crystal & case & method & remark & E$_B$(In 3d5/2) (adsorbate-free surface E$_{vac}$ = 0, calibrated to one experimental line) [eV] \\
\hline
hydroxylated (111) surface of bixbyite-type In$_2$O$_3$ with a bridging OH coverage of 3.4 nm⁻² & surface In atom (bonded to 5 O; 1.5 Å below the adsorbate-free surface's top heavy atom) beside the adsorbed product of the step O-H* + GaMe3 → O-GaMe2* + CH4, adsorbate coverage of 0.56 per nm² & PBEsol ΔSCF on r2SCAN+rVV10 geometries & its lab check passed, but had no case like this; its calibration, in a metal, may not carry over; the product may have lower forms & 448.67 \\